## monoclinic Al1 Cu1 (C2/m), antisite Al on the Cu sublattice (Al_Cu), the 4i Cu site whose nearest neighbor is Al at 2.38 Å, cell with β = 125°
PBEsol + defect scattering theory results
remark: not checked against measurements
residual resistivity in the dilute limit (averaged over directions): 2.59 μΩ cm per at.%

## single Li adatom on a free-standing h-BN monolayer containing a single N vacancy
rev-vdW-DF2 on r²SCAN+rVV10 geometries results
remark: the same calculation in r2SCAN+rVV10 missed its lab check
binding energy (at its deepest site, against the free atom, positive if bound): 1.60 eV
energy relative to the free atom (at the transition state for passing through): 1.42 eV
energy relative to an adatom on the pristine sheet (at its deepest site): -1.42 eV
energy relative to an adatom on the pristine sheet (at the transition state for passing through): 1.59 eV